Compound; Space group; Functional; Result
Fe9O10; P-1; r²SCAN+U+rVV10; atomic volume 10.3 A^3/atom
thorium monoantimonide; Fm-3m; r2SCAN; "mass density 9.07 g/cm^3; energy relative to competing phases -66 meV/atom; E_coh 5.32 eV per atom; electronic DOS g(EF) 0.74 per eV per atom"
Cs2OHCl; P2_1/m; r²SCAN+rVV10; atomic volume 25.1 A^3/atom
In2Sb2Te5; P-3m1; rev-vdW-DF2; magnetic moment per atom 0.00 μ_B/atom